| Compound | Space group | Theory | Result |
|---|---|---|---|
| TiAlGe | Cmcm | r²SCAN | 44 component of the elastic stiffness tensor in Voigt notation 65.0 GPa; 55 component of the elastic stiffness tensor in Voigt notation 128 GPa; 66 component of the elastic stiffness tensor in Voigt notation 100 GPa |
| Mn<sub>2</sub>IrS<sub>6</sub> | P-1 | r2SCAN+rVV10 | 11 component of the elastic stiffness tensor in Voigt notation 164 GPa; 12 component of the elastic stiffness tensor in Voigt notation 19.0 GPa; 13 component of the elastic stiffness tensor in Voigt notation 28.6 GPa; 22 component of the elastic stiffness tensor in Voigt notation 47.4 GPa; 23 component of the elastic stiffness tensor in Voigt notation 39.4 GPa; 33 component of the elastic stiffness tensor in Voigt notation 84.3 GPa |
| CeDyS<sub>3</sub> | Pnma | r²SCAN | 11 component of the elastic stiffness tensor in Voigt notation 109 GPa; 12 component of the elastic stiffness tensor in Voigt notation 57.0 GPa; 13 component of the elastic stiffness tensor in Voigt notation 62.2 GPa; 22 component of the elastic stiffness tensor in Voigt notation 153 GPa; 23 component of the elastic stiffness tensor in Voigt notation 51.0 GPa; 33 component of the elastic stiffness tensor in Voigt notation 109 GPa |
| K3Mn2Cl7 | I4/mmm | r2SCAN+U+rVV10 | 11 component of the elastic stiffness tensor in Voigt notation 56.6 GPa; 12 component of the elastic stiffness tensor in Voigt notation 14.1 GPa; 13 component of the elastic stiffness tensor in Voigt notation 17.5 GPa; 33 component of the elastic stiffness tensor in Voigt notation 53.0 GPa; 44 component of the elastic stiffness tensor in Voigt notation 9.2 GPa; 66 component of the elastic stiffness tensor in Voigt notation 13.4 GPa |
| PdCu<sub>5</sub> | Cmmm | r²SCAN | 44 component of the elastic stiffness tensor in Voigt notation 88.4 GPa; 55 component of the elastic stiffness tensor in Voigt notation 84.2 GPa; 66 component of the elastic stiffness tensor in Voigt notation 85.5 GPa |
| CuNi<sub>2</sub>O<sub>4</sub> | Fd-3m | r2SCAN+U | 11 component of the elastic stiffness tensor in Voigt notation 203 GPa; 12 component of the elastic stiffness tensor in Voigt notation 179 GPa; 44 component of the elastic stiffness tensor in Voigt notation 60.5 GPa |
| Ti<sub>4</sub>InC<sub>2</sub>S | P-6m2 | r²SCAN | 11 component of the elastic stiffness tensor in Voigt notation 331 GPa; 12 component of the elastic stiffness tensor in Voigt notation 76.7 GPa; 13 component of the elastic stiffness tensor in Voigt notation 72.8 GPa; 33 component of the elastic stiffness tensor in Voigt notation 304 GPa; 44 component of the elastic stiffness tensor in Voigt notation 115 GPa |
| LuTa<sub>3</sub>O<sub>9</sub> | P2<sub>1</sub>/m | r²SCAN | 44 component of the elastic stiffness tensor in Voigt notation 58.7 GPa; 55 component of the elastic stiffness tensor in Voigt notation 128 GPa; 66 component of the elastic stiffness tensor in Voigt notation 65.8 GPa; 15 component of the elastic stiffness tensor in Voigt notation -0.4 GPa; 25 component of the elastic stiffness tensor in Voigt notation 14.5 GPa; 35 component of the elastic stiffness tensor in Voigt notation -5.0 GPa |
| orthorhombic trilithium hexafluoroaluminate | - | r²SCAN | 11 component of the elastic stiffness tensor in Voigt notation 101 GPa; 12 component of the elastic stiffness tensor in Voigt notation 42.5 GPa; 13 component of the elastic stiffness tensor in Voigt notation 32.5 GPa; 22 component of the elastic stiffness tensor in Voigt notation 124 GPa; 23 component of the elastic stiffness tensor in Voigt notation 45.7 GPa; 33 component of the elastic stiffness tensor in Voigt notation 147 GPa |
| Y<sub>2</sub>Sn<sub>5</sub> | Pmmn | r²SCAN | 44 component of the elastic stiffness tensor in Voigt notation 35.7 GPa; 55 component of the elastic stiffness tensor in Voigt notation 39.7 GPa; 66 component of the elastic stiffness tensor in Voigt notation 61.7 GPa |
| Ta2Pd3Pt2 | C2/m | r²SCAN | 44 component of the elastic stiffness tensor in Voigt notation 133 GPa; 55 component of the elastic stiffness tensor in Voigt notation 90.5 GPa; 66 component of the elastic stiffness tensor in Voigt notation 121 GPa; 15 component of the elastic stiffness tensor in Voigt notation -21.5 GPa; 25 component of the elastic stiffness tensor in Voigt notation 4.6 GPa; 35 component of the elastic stiffness tensor in Voigt notation 7.7 GPa |
| Tl2Ba2O5 | Pnma | r²SCAN | 11 component of the elastic stiffness tensor in Voigt notation 116 GPa; 12 component of the elastic stiffness tensor in Voigt notation 63.6 GPa; 13 component of the elastic stiffness tensor in Voigt notation 55.0 GPa; 22 component of the elastic stiffness tensor in Voigt notation 125 GPa; 23 component of the elastic stiffness tensor in Voigt notation 65.4 GPa; 33 component of the elastic stiffness tensor in Voigt notation 107 GPa |
| TiCo<sub>4</sub>Ga<sub>5</sub> | P4/mmm | r²SCAN | 11 component of the elastic stiffness tensor in Voigt notation 246 GPa; 12 component of the elastic stiffness tensor in Voigt notation 116 GPa; 13 component of the elastic stiffness tensor in Voigt notation 133 GPa; 33 component of the elastic stiffness tensor in Voigt notation 219 GPa; 44 component of the elastic stiffness tensor in Voigt notation 121 GPa; 66 component of the elastic stiffness tensor in Voigt notation 104 GPa |
| Cu<sub>4</sub>SnP<sub>10</sub> | R3m | r²SCAN | 11 component of the elastic stiffness tensor in Voigt notation 145 GPa; 12 component of the elastic stiffness tensor in Voigt notation 23.4 GPa; 13 component of the elastic stiffness tensor in Voigt notation 18.6 GPa; 33 component of the elastic stiffness tensor in Voigt notation 188 GPa; 44 component of the elastic stiffness tensor in Voigt notation 55.0 GPa; 14 component of the elastic stiffness tensor in Voigt notation 17.9 GPa |
| K<sub>2</sub>Ni<sub>3</sub>Se<sub>4</sub> | Fddd | r²SCAN | 11 component of the elastic stiffness tensor in Voigt notation 62.7 GPa; 12 component of the elastic stiffness tensor in Voigt notation 39.2 GPa; 13 component of the elastic stiffness tensor in Voigt notation 12.0 GPa; 22 component of the elastic stiffness tensor in Voigt notation 60.9 GPa; 23 component of the elastic stiffness tensor in Voigt notation 9.6 GPa; 33 component of the elastic stiffness tensor in Voigt notation 27.5 GPa |
| calcium magnesium disilicate (CaMgSi<sub>2</sub>O<sub>6</sub>) | C2/c | r²SCAN | 11 component of the elastic stiffness tensor in Voigt notation 158 GPa; 12 component of the elastic stiffness tensor in Voigt notation 75.6 GPa; 13 component of the elastic stiffness tensor in Voigt notation 58.8 GPa; 22 component of the elastic stiffness tensor in Voigt notation 100 GPa; 23 component of the elastic stiffness tensor in Voigt notation 30.2 GPa; 33 component of the elastic stiffness tensor in Voigt notation 171 GPa |
| La<sub>6</sub>Se<sub>5</sub> | C2/m | r2SCAN+rVV10 | 11 component of the elastic stiffness tensor in Voigt notation 105 GPa; 12 component of the elastic stiffness tensor in Voigt notation 37.3 GPa; 13 component of the elastic stiffness tensor in Voigt notation 52.4 GPa; 22 component of the elastic stiffness tensor in Voigt notation 103 GPa; 23 component of the elastic stiffness tensor in Voigt notation 49.7 GPa; 33 component of the elastic stiffness tensor in Voigt notation 89.2 GPa |
| C<sub>12</sub>H<sub>12</sub>Cl<sub>4</sub>N<sub>2</sub>O<sub>2</sub>Pu | P-1 | r2SCAN+rVV10 | 45 component of the elastic stiffness tensor in Voigt notation 2.0 GPa; 46 component of the elastic stiffness tensor in Voigt notation -1.5 GPa; 56 component of the elastic stiffness tensor in Voigt notation -7.3 GPa |
| Zr<sub>5</sub>Ti<sub>7</sub>O<sub>24</sub> | Pc | r²SCAN | 11 component of the elastic stiffness tensor in Voigt notation 187 GPa; 12 component of the elastic stiffness tensor in Voigt notation 123 GPa; 13 component of the elastic stiffness tensor in Voigt notation 91.6 GPa; 22 component of the elastic stiffness tensor in Voigt notation 393 GPa; 23 component of the elastic stiffness tensor in Voigt notation 174 GPa; 33 component of the elastic stiffness tensor in Voigt notation 382 GPa |
| Mo2Te3Se | P-6m2 | r2SCAN+rVV10 | 11 component of the elastic stiffness tensor in Voigt notation 142 GPa; 12 component of the elastic stiffness tensor in Voigt notation 34.5 GPa; 13 component of the elastic stiffness tensor in Voigt notation 11.6 GPa; 33 component of the elastic stiffness tensor in Voigt notation 45.0 GPa; 44 component of the elastic stiffness tensor in Voigt notation 17.3 GPa |
| BaSr<sub>2</sub>CaCu | P4/mmm | r²SCAN | 11 component of the elastic stiffness tensor in Voigt notation 29.9 GPa; 12 component of the elastic stiffness tensor in Voigt notation 11.0 GPa; 13 component of the elastic stiffness tensor in Voigt notation 11.1 GPa; 33 component of the elastic stiffness tensor in Voigt notation 29.2 GPa; 44 component of the elastic stiffness tensor in Voigt notation 10.5 GPa; 66 component of the elastic stiffness tensor in Voigt notation 9.1 GPa |
| AuTa2S6 | C2/m | r2SCAN+rVV10 | 11 component of the elastic stiffness tensor in Voigt notation 41.6 GPa; 12 component of the elastic stiffness tensor in Voigt notation 10.1 GPa; 13 component of the elastic stiffness tensor in Voigt notation 19.3 GPa; 22 component of the elastic stiffness tensor in Voigt notation 216 GPa; 23 component of the elastic stiffness tensor in Voigt notation 35.2 GPa; 33 component of the elastic stiffness tensor in Voigt notation 174 GPa |
| RhIr<sub>2</sub>Al<sub>3</sub> | P4/mmm | r²SCAN | 11 component of the elastic stiffness tensor in Voigt notation 393 GPa; 12 component of the elastic stiffness tensor in Voigt notation 163 GPa; 13 component of the elastic stiffness tensor in Voigt notation 165 GPa; 33 component of the elastic stiffness tensor in Voigt notation 389 GPa; 44 component of the elastic stiffness tensor in Voigt notation 136 GPa; 66 component of the elastic stiffness tensor in Voigt notation 137 GPa |
| C11H12F2O4 | C2 | r2SCAN+rVV10 | 11 component of the elastic stiffness tensor in Voigt notation 26.0 GPa; 12 component of the elastic stiffness tensor in Voigt notation 9.2 GPa; 13 component of the elastic stiffness tensor in Voigt notation 9.6 GPa; 22 component of the elastic stiffness tensor in Voigt notation 23.4 GPa; 23 component of the elastic stiffness tensor in Voigt notation 9.9 GPa; 33 component of the elastic stiffness tensor in Voigt notation 22.1 GPa |